DFT results

| Crystal | Case | Theory | Zero point energy (ZPE) [eV] | Minimum harmonic frequency ω_min [cm-1] | ω_max (harmonic) [cm-1] |
|---|---|---|---|---|---|
| gaseous MoF5Cl⁺ | doublet, cation of: chloropentafluoromolybdenum | ωB97X-D3(BJ) | 0.379 | 113 | 846 |